First-principles data

monoclinic ordered Cd0.5Zn0.5Te(30-1) surface in No. 8, outermost layer CdTe (out of CdZnTe2), subsurface CdZnTe2, from the bulk band edges by HSE → ionization energy 5.6 eV